Relaxed structures from a DFT study of interstitial C near the interface of nitrided SiO2 on the polar faces of 4H-SiC

They can include metastable forms and reference structures, such as a clean host or a free molecule. Learned potentials proposed many of the starting structures, and made any amorphous part.

A periodic cell (C84H3N13O62Si122, charge +3, net moment 1 μB), relaxed in r2SCAN:
284
Lattice="11.0972 0 0 -0.4268 11.089 0 -0.4669 -0.38 26.8402" pbc="T T T"
C 7.981 0.701 0.537
C 2.019 2.056 0.713
C 6.32 6.507 0.744
C 3.266 7.258 0.656
C 0.222 7.921 0.662
C 10.121 2.938 0.793
N 5 1.376 0.925
C 1.205 5.044 0.862
N 8.381 8.783 0.893
N 5.401 9.571 0.867
N 2.449 10.256 0.942
N 10.54 10.968 0.902
N 7.087 3.607 0.971
N 4.183 4.274 0.974
N 9.238 5.823 1.009
Si 7.105 10.017 1.242
Si 9.718 1.139 1.299
Si 6.677 1.9 1.343
Si 5.029 7.877 1.286
Si 1.994 8.585 1.339
Si 10.044 9.301 1.296
Si 1.571 0.333 1.356
Si 3.748 2.579 1.358
Si 0.754 3.319 1.423
Si 8.768 4.128 1.427
Si 5.829 4.764 1.436
Si 2.931 5.486 1.426
Si 8.049 7.08 1.407
Si 4.139 10.769 1.359
Si -0.166 6.228 1.466
C 9.682 1.128 3.211
C 6.706 1.853 3.241
C 4.982 7.767 3.19
C 1.994 8.488 3.22
C 10.128 9.229 3.21
C 7.126 10.024 3.18
C 4.139 10.732 3.249
C 1.575 0.375 3.251
C 3.707 2.586 3.26
C 0.739 3.327 3.295
C 8.827 4.082 3.298
C 5.849 4.823 3.303
C 2.874 5.556 3.293
C -0.125 6.28 3.316
C 7.971 7.05 3.28
Si 8.832 10.489 3.841
Si 6.273 0.14 3.872
Si 3.283 0.868 3.891
Si 0.294 1.602 3.885
Si 8.402 2.349 3.886
Si 5.419 3.082 3.896
Si 2.446 3.82 3.913
Si 10.541 4.552 3.922
Si 7.551 5.318 3.92
Si 4.574 6.054 3.901
Si 1.585 6.776 3.904
Si 9.687 7.529 3.905
Si 6.697 8.298 3.855
Si 3.71 9.012 3.864
Si 0.718 9.744 3.873
C 6.272 0.131 5.776
C 3.285 0.868 5.789
C 0.297 1.602 5.784
C 8.409 2.344 5.784
C 5.424 3.086 5.79
C 2.441 3.828 5.803
C 10.546 4.562 5.807
C 7.556 5.314 5.805
C 4.571 6.057 5.793
C 1.582 6.786 5.798
C 9.685 7.528 5.795
C 6.689 8.276 5.764
C 3.706 8.998 5.769
C 0.724 9.732 5.774
C 8.834 10.476 5.754
Si 1.579 0.37 6.399
Si 9.688 1.109 6.394
Si 6.702 1.852 6.402
Si 3.719 2.593 6.409
Si 0.732 3.329 6.409
Si 8.833 4.073 6.408
Si 5.847 4.817 6.408
Si 2.866 5.556 6.413
Si -0.129 6.294 6.411
Si 7.974 7.041 6.408
Si 4.99 7.777 6.405
Si 2.004 8.508 6.413
Si 10.113 9.251 6.403
Si 7.124 9.992 6.395
Si 4.137 10.723 6.401
C 1.58 0.367 8.294
C 9.69 1.107 8.29
C 6.701 1.855 8.296
C 3.72 2.595 8.303
C 0.732 3.331 8.304
C 8.831 4.076 8.296
C 5.845 4.818 8.3
C 2.864 5.557 8.308
C -0.131 6.297 8.302
C 7.977 7.041 8.306
C 4.989 7.773 8.302
C 2 8.51 8.318
C 10.116 9.254 8.303
C 7.124 9.989 8.294
C 4.134 10.718 8.304
Si -0.121 -0.115 8.928
Si 7.981 0.622 8.919
Si 4.996 1.354 8.914
Si 2.015 2.085 8.906
Si 10.109 2.837 8.892
Si 7.123 3.584 8.915
Si 4.146 4.324 8.925
Si 1.153 5.072 8.911
Si 9.261 5.803 8.923
Si 6.269 6.543 8.93
Si 3.286 7.282 8.935
Si 0.288 8.018 8.942
Si 8.407 8.767 8.929
Si 5.418 9.49 8.933
Si 2.426 10.232 8.944
C -0.114 -0.107 10.842
C 7.981 0.627 10.821
C 4.997 1.346 10.815
C 2.023 2.079 10.81
C 10.11 2.837 10.783
C 7.124 3.587 10.81
C 4.15 4.327 10.842
C 1.154 5.075 10.816
C 9.263 5.801 10.831
C 6.271 6.543 10.832
C 3.281 7.285 10.85
C 8.409 8.777 10.831
C 5.41 9.481 10.84
C 0.276 8.015 10.86
C 2.418 10.224 10.869
Si 0.73 3.325 11.309
Si 9.693 1.12 11.422
Si 6.698 1.864 11.424
Si 3.735 2.582 11.395
Si 8.834 4.066 11.405
Si 2.863 5.567 11.425
Si 7.981 7.05 11.432
Si 7.113 9.993 11.448
Si 1.581 0.372 11.494
Si 5.87 4.824 11.463
Si -0.138 6.289 11.475
Si 4.992 7.755 11.486
Si 1.978 8.493 11.486
Si 10.108 9.272 11.476
Si 4.137 10.713 11.456
C 0.762 3.317 13.184
C 9.698 1.142 13.32
C 6.681 1.871 13.292
C 3.753 2.587 13.335
C 8.848 4.048 13.306
C 7.988 7.062 13.303
C 7.095 10.005 13.339
C 4.125 10.708 13.349
C 5.908 4.835 13.385
C 2.866 5.551 13.401
C -0.146 6.274 13.445
C 4.971 7.732 13.414
C 1.964 8.467 13.375
C 10.102 9.309 13.394
C 1.588 0.381 13.516
Si 2.462 3.809 13.574
Si 0.288 1.659 13.92
Si 8.379 2.343 13.912
Si 10.559 4.503 13.853
Si 7.647 5.344 13.92
Si 3.68 8.978 13.939
Si 6.243 0.152 13.95
Si 3.334 0.868 14.011
Si 5.474 3.132 13.997
Si 9.649 7.598 13.972
Si 6.692 8.27 13.981
Si 8.776 10.529 13.954
Si 4.598 5.99 14.063
Si 1.558 6.738 14.099
Si 0.711 9.701 14.092
C -0.158 3.563 15.447
O 8.336 2.18 15.544
O 8.009 5.413 15.524
H 6.708 8.257 15.462
O 3.618 1.009 15.624
O 3.485 8.946 15.56
O 8.541 10.745 15.583
N 6.272 0.401 15.688
N 5.379 3.11 15.742
O 4.557 5.686 15.688
N 9.511 7.755 15.682
C 0.117 2.39 15.845
N 0.737 9.407 15.832
N 1.641 6.777 15.866
Si 7.889 0.744 16.205
Si 5.05 1.475 16.305
Si 2.145 8.429 16.317
Si 8.997 6.303 16.453
H 0.118 1.781 16.745
Si 5.019 4.505 16.743
O 10.389 5.412 16.727
Si -0.626 8.763 16.721
Si 0.644 6.251 17.219
O 6.138 5.178 17.704
O 0.02 7.663 17.734
O 7.904 0.88 17.774
O 3.91 3.934 17.814
O 8.238 6.748 17.765
O 2.589 8.385 17.838
O 9.754 9.689 17.825
O 4.904 1.53 17.911
Si 6.879 6.349 18.547
O 1.188 5.649 18.629
O 5.968 7.68 18.683
O 0.29 0.645 18.785
Si 3.988 2.6 18.761
O 2.506 1.985 18.93
Si 10.009 10.475 19.219
Si 7.613 0.395 19.291
O 6.029 10.343 19.32
O 2.077 10.413 19.346
Si 2.474 8.846 19.378
Si 1.729 0.733 19.556
Si 5.545 8.838 19.745
O 9.007 -0.221 19.782
O 7.44 5.814 19.951
O 3.955 8.772 19.997
O 7.402 1.747 20.139
O 10.153 6.206 20.12
Si 0.692 6.367 20.054
O 1.431 7.832 20.106
O 4.606 2.821 20.221
O -0.371 9.815 20.544
Si 8.812 5.52 20.768
O 8.927 3.894 20.872
O 1.417 0.863 21.149
O 6.242 8.443 21.14
Si 7.911 2.717 21.35
O 1.208 5.631 21.401
Si 5.119 2.625 21.744
Si 0.208 10.678 21.822
O 6.537 3.395 21.903
O 5.422 1.078 22.145
O 7.59 10.434 22.15
O 8.589 6.147 22.233
O 8.64 1.842 22.504
Si 6.604 9.211 22.499
O 10.523 0.053 22.759
O 3.98 3.131 22.758
O 1.26 9.908 22.787
Si 8.968 0.332 22.993
Si 1.308 5.77 23.002
O 5.299 9.807 23.237
O 2.368 6.913 23.435
Si 5.271 0.237 23.521
Si 7.739 6.63 23.497
O 7.334 8.177 23.461
O 1.831 4.372 23.586
O 6.412 5.714 23.678
O -0.079 6.142 23.736
O 3.712 0.221 23.873
Si 3.191 3.657 24.052
Si 2.025 10.361 24.15
O 8.626 0.014 24.564
O 4.59 7.317 24.738
O 6.132 0.866 24.767
O 4.204 4.681 24.799
Si 5.304 5.857 24.827
O 8.65 6.565 24.821
Si 2.997 7.539 24.767
O 2.547 9.055 24.938
O 1.494 0.127 25.125
O 2.66 2.527 25.084
Si 10.13 6.046 25.076
O -0.054 2.168 25.205
O 8.26 2.374 25.346
Si 7.595 0.868 25.49
O 9.978 4.477 25.466
Si 1.421 1.651 25.669
Si 9.728 2.911 25.808
O 2.523 6.699 26.123
O -0.265 7.163 26.118
O 6.136 5.87 26.218
H 0.782 4.661 26.611

A periodic cell (C84H3N13O62Si122, charge +4), relaxed in r2SCAN:
284
Lattice="11.0972 0 0 -0.4268 11.089 0 -0.4669 -0.38 26.8402" pbc="T T T"
C 7.979 0.704 0.531
C 3.26 7.255 0.64
C 0.226 7.916 0.647
C 2.016 2.058 0.709
C 6.315 6.506 0.734
C 10.119 2.941 0.786
N 4.999 1.379 0.921
C 1.202 5.043 0.857
N 8.382 8.786 0.892
N 5.401 9.575 0.863
N 2.449 10.262 0.94
N 10.538 10.972 0.9
N 7.083 3.609 0.968
N 4.178 4.275 0.973
N 9.234 5.825 1.007
Si 7.104 10.024 1.23
Si 1.569 0.34 1.347
Si 9.713 1.145 1.287
Si 6.676 1.901 1.333
Si 3.743 2.579 1.349
Si 5.027 7.885 1.277
Si 1.995 8.595 1.331
Si 10.042 9.309 1.289
Si 0.751 3.318 1.415
Si 8.765 4.128 1.417
Si 5.824 4.762 1.429
Si 2.928 5.483 1.42
Si 8.05 7.083 1.401
Si 4.139 10.775 1.351
Si -0.169 6.224 1.457
C 1.575 0.376 3.247
C 9.683 1.129 3.204
C 6.706 1.854 3.235
C 4.979 7.766 3.18
C 1.994 8.486 3.21
C 10.129 9.227 3.205
C 7.126 10.024 3.173
C 4.138 10.734 3.244
C 3.705 2.587 3.256
C 0.738 3.328 3.29
C 8.825 4.083 3.292
C 5.846 4.823 3.299
C 2.871 5.556 3.29
C -0.128 6.28 3.31
C 7.966 7.051 3.276
Si 8.826 10.496 3.837
Si 6.271 0.145 3.87
Si 3.28 0.872 3.89
Si 0.291 1.607 3.882
Si 8.398 2.353 3.882
Si 5.415 3.084 3.894
Si 2.443 3.82 3.911
Si 10.538 4.552 3.919
Si 7.548 5.319 3.917
Si 4.57 6.055 3.899
Si 1.581 6.776 3.902
Si 9.684 7.53 3.903
Si 6.695 8.302 3.854
Si 3.707 9.019 3.865
Si 0.714 9.752 3.874
C 8.834 10.475 5.748
C 6.272 0.13 5.772
C 3.285 0.867 5.787
C 0.297 1.601 5.779
C 8.41 2.343 5.779
C 5.423 3.085 5.786
C 2.441 3.827 5.8
C 10.545 4.561 5.803
C 7.554 5.313 5.8
C 4.57 6.057 5.789
C 1.581 6.786 5.794
C 9.683 7.528 5.791
C 6.687 8.276 5.761
C 3.705 8.999 5.765
C 0.724 9.731 5.771
Si 1.582 0.369 6.404
Si 9.69 1.107 6.397
Si 6.704 1.85 6.405
Si 3.721 2.591 6.413
Si 0.735 3.327 6.412
Si 8.835 4.071 6.41
Si 5.848 4.814 6.411
Si 2.868 5.553 6.416
Si -0.127 6.29 6.414
Si 7.974 7.036 6.411
Si 4.991 7.772 6.41
Si 2.005 8.504 6.419
Si 10.113 9.247 6.408
Si 7.124 9.988 6.398
Si 4.139 10.72 6.407
C 1.58 0.367 8.293
C 9.689 1.106 8.287
C 6.701 1.855 8.294
C 3.719 2.595 8.302
C 0.731 3.331 8.302
C 8.83 4.076 8.293
C 5.844 4.818 8.298
C 2.863 5.557 8.306
C -0.133 6.298 8.3
C 7.975 7.041 8.303
C 4.988 7.773 8.3
C 2 8.51 8.317
C 10.115 9.254 8.302
C 7.123 9.989 8.293
C 4.134 10.719 8.303
Si -0.121 -0.115 8.935
Si 7.981 0.622 8.925
Si 4.997 1.353 8.92
Si 2.017 2.084 8.913
Si 10.11 2.836 8.897
Si 7.123 3.583 8.92
Si 4.146 4.323 8.931
Si 1.154 5.071 8.916
Si 9.261 5.801 8.928
Si 6.269 6.541 8.935
Si 3.286 7.28 8.942
Si 0.289 8.016 8.948
Si 8.408 8.765 8.935
Si 5.418 9.488 8.939
Si 2.426 10.231 8.953
C -0.114 -0.107 10.843
C 7.982 0.627 10.822
C 4.997 1.346 10.815
C 2.023 2.079 10.811
C 10.111 2.837 10.783
C 7.124 3.587 10.809
C 4.15 4.327 10.842
C 1.154 5.075 10.816
C 9.262 5.801 10.829
C 6.27 6.544 10.832
C 8.409 8.777 10.831
C 5.41 9.481 10.84
C 3.281 7.285 10.851
C 0.276 8.015 10.86
C 2.418 10.225 10.87
Si 0.729 3.325 11.316
Si 9.693 1.122 11.429
Si 6.697 1.865 11.429
Si 3.735 2.582 11.403
Si 8.833 4.067 11.41
Si 2.862 5.567 11.432
Si 7.98 7.051 11.438
Si 1.58 0.373 11.505
Si 5.869 4.824 11.469
Si -0.138 6.29 11.481
Si 4.991 7.755 11.493
Si 1.977 8.493 11.492
Si 10.108 9.273 11.483
Si 7.112 9.994 11.455
Si 4.136 10.714 11.463
C 0.762 3.317 13.188
C 9.698 1.143 13.322
C 6.681 1.872 13.293
C 3.752 2.587 13.336
C 8.848 4.048 13.304
C 7.987 7.062 13.304
C 7.095 10.005 13.341
C 5.907 4.835 13.385
C 2.867 5.551 13.4
C -0.146 6.275 13.442
C 4.971 7.732 13.415
C 1.964 8.467 13.375
C 10.102 9.309 13.396
C 4.125 10.708 13.351
C 1.587 0.382 13.519
Si 2.461 3.809 13.581
Si 0.287 1.663 13.933
Si 8.379 2.344 13.916
Si 10.558 4.506 13.855
Si 7.646 5.343 13.923
Si 3.68 8.979 13.943
Si 6.243 0.153 13.956
Si 3.334 0.868 14.017
Si 5.474 3.132 14.003
Si 9.648 7.598 13.977
Si 6.692 8.27 13.986
Si 8.776 10.53 13.959
Si 4.598 5.99 14.067
Si 1.558 6.739 14.102
Si 0.711 9.701 14.098
O 8.337 2.18 15.546
C -0.162 3.582 15.454
O 8.011 5.41 15.524
H 6.708 8.257 15.466
O 3.619 1.009 15.626
O 3.485 8.946 15.561
O 8.541 10.745 15.585
N 6.273 0.402 15.69
N 5.38 3.111 15.744
O 4.557 5.685 15.688
N 9.511 7.749 15.683
C 0.112 2.405 15.847
N 0.737 9.402 15.833
N 1.643 6.774 15.864
Si 7.89 0.744 16.211
Si 5.05 1.476 16.31
Si 2.147 8.426 16.322
Si 9 6.296 16.456
Si 5.02 4.505 16.749
O 10.395 5.401 16.72
Si -0.626 8.758 16.726
H 0.111 1.806 16.756
Si 0.65 6.244 17.219
O 6.141 5.178 17.706
O 0.019 7.653 17.733
O 7.905 0.881 17.778
O 3.908 3.934 17.814
O 8.244 6.739 17.769
O 2.59 8.374 17.84
O 9.753 9.684 17.827
O 4.907 1.532 17.915
O 1.192 5.642 18.628
Si 6.881 6.347 18.552
O 5.973 7.68 18.682
O 0.29 0.641 18.787
Si 3.986 2.601 18.764
O 2.506 1.982 18.929
Si 10.008 10.472 19.221
Si 7.613 0.393 19.295
O 6.029 10.342 19.32
O 2.076 10.407 19.34
Si 2.477 8.841 19.38
Si 1.731 0.728 19.554
Si 5.546 8.836 19.744
O 9.007 -0.224 19.786
O 7.442 5.815 19.957
O 3.957 8.769 19.999
O 7.401 1.744 20.144
O 10.158 6.201 20.121
Si 0.696 6.362 20.051
O 1.434 7.826 20.107
O 4.603 2.826 20.223
O -0.371 9.808 20.545
Si 8.816 5.518 20.768
O 8.929 3.893 20.875
O 1.423 0.855 21.149
O 6.244 8.441 21.14
Si 7.913 2.717 21.351
O 1.215 5.621 21.397
Si 5.121 2.625 21.742
Si 0.21 10.672 21.819
O 6.539 3.392 21.909
O 5.415 1.076 22.142
O 8.598 6.146 22.236
O 7.588 10.436 22.154
O 8.644 1.844 22.509
Si 6.603 9.212 22.497
O 10.528 0.05 22.76
O 3.985 3.133 22.762
O 1.259 9.901 22.791
Si 8.973 0.333 22.988
Si 1.318 5.766 22.993
O 5.297 9.805 23.238
O 2.381 6.91 23.427
Si 5.267 0.235 23.515
Si 7.743 6.635 23.491
O 7.332 8.179 23.464
O 1.834 4.374 23.596
O 6.418 5.715 23.68
O -0.066 6.149 23.733
O 3.711 0.217 23.883
Si 3.196 3.657 24.052
Si 2.022 10.357 24.149
O 8.633 0.021 24.566
O 6.129 0.866 24.764
O 4.208 4.681 24.809
Si 5.306 5.855 24.821
O 8.654 6.572 24.821
O 4.591 7.316 24.758
Si 2.999 7.541 24.757
O 2.539 9.051 24.946
O 1.492 0.124 25.13
O 2.663 2.528 25.089
Si 10.133 6.047 25.059
O -0.054 2.171 25.201
O 8.255 2.383 25.346
Si 7.593 0.874 25.474
O 9.982 4.483 25.468
Si 1.421 1.651 25.659
Si 9.727 2.914 25.796
O 2.516 6.694 26.119
O -0.262 7.172 26.113
O 6.141 5.875 26.219
H 0.781 4.658 26.606

A periodic cell (C84H3N13O62Si122, charge +2), relaxed in r2SCAN:
284
Lattice="11.0972 0 0 -0.4268 11.089 0 -0.4669 -0.38 26.8402" pbc="T T T"
C 7.97 0.711 0.538
C 2.011 2.071 0.708
C 3.273 7.305 0.695
C 0.196 7.961 0.686
C 10.113 2.952 0.788
C 6.33 6.53 0.754
N 4.987 1.392 0.919
C 1.198 5.072 0.861
N 8.357 8.799 0.886
N 5.387 9.58 0.864
N 2.43 10.263 0.939
N 10.526 10.984 0.894
N 7.078 3.622 0.966
N 4.175 4.299 0.972
N 9.234 5.839 1.006
Si 7.086 10.021 1.244
Si 9.711 1.149 1.298
Si 6.663 1.916 1.337
Si 5.012 7.867 1.273
Si 1.976 8.565 1.328
Si 10.029 9.302 1.286
Si 1.558 0.339 1.351
Si 3.739 2.603 1.353
Si 0.746 3.344 1.416
Si 8.76 4.15 1.419
Si 5.824 4.791 1.426
Si 2.927 5.529 1.419
Si 8.034 7.09 1.401
Si 4.12 10.773 1.35
Si -0.175 6.263 1.461
C 1.556 0.395 3.247
C 9.662 1.149 3.209
C 6.688 1.872 3.237
C 4.973 7.787 3.195
C 1.971 8.513 3.23
C 10.105 9.254 3.209
C 7.108 10.043 3.18
C 4.12 10.749 3.244
C 3.69 2.607 3.256
C 0.724 3.348 3.29
C 8.811 4.102 3.294
C 5.834 4.843 3.3
C 2.86 5.578 3.292
C -0.139 6.301 3.317
C 7.962 7.071 3.28
Si 6.678 8.312 3.847
Si 3.69 9.022 3.85
Si 8.816 10.503 3.833
Si 6.254 0.155 3.862
Si 3.264 0.886 3.88
Si 0.277 1.62 3.874
Si 8.384 2.368 3.876
Si 5.402 3.104 3.887
Si 2.43 3.844 3.904
Si 10.525 4.575 3.913
Si 7.536 5.342 3.911
Si 4.56 6.078 3.895
Si 1.57 6.801 3.899
Si 9.671 7.552 3.897
Si 0.7 9.756 3.863
C 6.249 0.154 5.772
C 3.264 0.892 5.785
C 0.273 1.626 5.779
C 8.384 2.368 5.78
C 5.4 3.109 5.787
C 2.419 3.851 5.799
C 10.523 4.584 5.803
C 7.532 5.337 5.801
C 4.55 6.079 5.793
C 1.562 6.807 5.798
C 9.666 7.55 5.793
C 6.669 8.297 5.762
C 3.687 9.022 5.766
C 0.702 9.757 5.772
C 8.81 10.499 5.75
Si 1.556 0.393 6.386
Si 9.662 1.131 6.379
Si 6.676 1.876 6.393
Si 3.695 2.617 6.402
Si 0.709 3.352 6.399
Si 8.808 4.097 6.395
Si 5.822 4.84 6.403
Si 2.844 5.579 6.409
Si -0.149 6.317 6.402
Si 7.951 7.065 6.397
Si 4.967 7.801 6.398
Si 1.984 8.532 6.399
Si 10.09 9.275 6.388
Si 7.1 10.014 6.382
Si 4.116 10.747 6.391
C 1.557 0.396 8.289
C 9.658 1.131 8.279
C 6.668 1.881 8.294
C 3.691 2.623 8.302
C 0.706 3.356 8.298
C 8.802 4.102 8.287
C 5.814 4.841 8.302
C 2.838 5.578 8.31
C -0.155 6.32 8.299
C 7.948 7.063 8.3
C 4.96 7.796 8.302
C 1.979 8.533 8.308
C 10.087 9.277 8.291
C 7.094 10.011 8.288
C 4.111 10.749 8.302
Si -0.15 -0.092 8.899
Si 7.944 0.646 8.898
Si 4.961 1.389 8.922
Si 1.991 2.116 8.902
Si 10.079 2.863 8.872
Si 7.093 3.611 8.908
Si 4.114 4.347 8.938
Si 1.129 5.093 8.911
Si 9.234 5.829 8.909
Si 6.238 6.566 8.923
Si 3.257 7.3 8.938
Si 0.266 8.046 8.92
Si 8.378 8.79 8.913
Si 5.387 9.513 8.924
Si 2.405 10.255 8.922
C -0.147 -0.083 10.818
C 7.931 0.648 10.807
C 4.949 1.395 10.832
C 1.989 2.113 10.812
C 10.076 2.861 10.759
C 7.093 3.617 10.809
C 1.124 5.097 10.822
C 9.234 5.829 10.818
C 6.235 6.568 10.833
C 0.254 8.053 10.834
C 8.376 8.799 10.82
C 5.374 9.506 10.837
C 4.113 4.351 10.861
C 3.244 7.295 10.856
C 2.402 10.247 10.85
Si 0.691 3.353 11.314
Si 1.566 0.392 11.424
Si 9.642 1.143 11.352
Si 6.656 1.898 11.42
Si 8.807 4.092 11.384
Si -0.16 6.33 11.444
Si 7.946 7.07 11.416
Si 10.077 9.293 11.444
Si 7.075 10.011 11.435
Si 4.114 10.756 11.447
Si 3.679 2.632 11.473
Si 5.83 4.847 11.464
Si 2.826 5.573 11.486
Si 4.949 7.776 11.482
Si 1.956 8.518 11.467
C 0.673 3.325 13.184
C 9.636 1.14 13.275
C 6.653 1.907 13.296
C 8.825 4.075 13.286
C 7.952 7.079 13.296
C 7.059 10.02 13.331
C 4.104 10.755 13.341
C 3.662 2.649 13.401
C 5.867 4.859 13.397
C 2.811 5.549 13.417
C -0.164 6.337 13.375
C 4.929 7.755 13.423
C 1.943 8.518 13.365
C 10.064 9.329 13.368
C 1.57 0.39 13.492
Si 0.248 1.621 13.595
Si 10.534 4.556 13.824
Si 6.226 0.186 13.946
Si 8.36 2.383 13.892
Si 7.616 5.351 13.889
Si 9.63 7.608 13.916
Si 3.661 9.033 13.923
Si 8.739 10.53 13.93
Si 3.32 0.921 14.023
Si 5.41 3.153 14.002
Si 2.289 3.825 13.983
Si 6.654 8.284 13.972
Si 4.531 6.001 14.067
Si 1.559 6.786 14.064
Si 0.663 9.726 14.059
O 8.411 2.204 15.525
O 8.078 5.369 15.493
H 6.698 8.27 15.455
O 3.624 1.004 15.645
C 0.128 4.446 15.573
O 3.475 9.081 15.553
O 8.539 10.749 15.562
N 6.295 0.439 15.687
C 1.411 4.037 15.714
O 4.538 5.692 15.708
N 9.531 7.717 15.652
N 5.379 3.126 15.758
N 0.673 9.463 15.807
N 1.701 6.915 15.853
Si 7.92 0.778 16.19
Si 5.055 1.489 16.314
Si 2.125 8.578 16.276
Si 9.06 6.263 16.382
O -0.467 5.309 16.601
H 1.948 4.153 16.657
Si 5.043 4.519 16.749
Si 10.45 8.756 16.707
Si 0.835 6.341 17.231
O 6.196 5.197 17.674
O -0.049 7.599 17.708
O 7.944 0.924 17.759
O 8.453 6.519 17.802
O 2.44 8.566 17.825
O 9.72 9.636 17.842
O 4.925 1.544 17.925
O 3.96 3.965 17.861
Si 7.011 6.299 18.534
O 1.294 5.712 18.646
O 6.231 7.714 18.608
O 0.467 0.507 18.711
Si 4.043 2.62 18.801
O 2.563 2.014 19.016
Si 10.084 10.457 19.201
Si 7.699 0.441 19.285
O 6.154 10.346 19.304
Si 2.555 8.889 19.401
Si 1.804 0.732 19.612
O 2.278 10.468 19.58
Si 5.687 8.823 19.675
O 9.13 -0.094 19.77
O 4.089 8.662 19.804
O 7.5 5.775 19.962
O 7.448 1.783 20.137
O 10.221 6.208 20.135
Si 0.759 6.403 20.092
O 1.515 7.861 20.118
O 4.693 2.868 20.238
O -0.338 9.776 20.538
Si 8.877 5.519 20.796
O 9.002 3.896 20.91
O 6.286 8.424 21.108
O 1.332 0.895 21.161
Si 7.969 2.723 21.372
O 1.264 5.658 21.424
Si 5.178 2.653 21.772
Si 0.205 10.656 21.828
O 6.605 3.408 21.936
O 5.471 1.099 22.138
O 7.592 10.439 22.108
O 8.613 6.179 22.23
O 8.695 1.823 22.503
Si 6.614 9.211 22.472
O 10.515 -0.032 22.78
O 4.022 3.146 22.768
O 1.292 9.913 22.769
Si 8.97 0.303 22.997
Si 1.329 5.789 23.038
O 5.295 9.812 23.179
O 7.346 8.193 23.444
Si 5.284 0.241 23.501
Si 7.745 6.642 23.497
O 2.37 6.946 23.454
O 1.861 4.381 23.582
O 6.415 5.733 23.661
O -0.079 6.129 23.739
O 3.721 0.25 23.82
Si 3.218 3.67 24.064
Si 2.049 10.377 24.138
O 8.6 -0.017 24.555
O 4.609 7.339 24.711
O 6.132 0.85 24.76
O 4.229 4.694 24.802
Si 5.319 5.883 24.832
O 8.649 6.572 24.812
Si 3.013 7.554 24.799
O 2.599 9.092 24.924
O 1.51 0.148 25.099
O 2.673 2.536 25.081
Si 10.13 6.06 25.095
O -0.05 2.177 25.197
O 8.269 2.352 25.328
Si 7.592 0.855 25.497
O 9.959 4.478 25.451
Si 1.426 1.665 25.668
Si 9.726 2.916 25.804
O 2.524 6.729 26.117
O -0.282 7.15 26.122
O 6.155 5.885 26.21
H 0.775 4.697 26.611
